Computed values

Formula	Symmetry	System	Functional	Theoretical bandgap [eV]
SnPdAu$_2$	R3m, no. 160	keeping the Au$_2$CuSn lattice	HSE06	0.00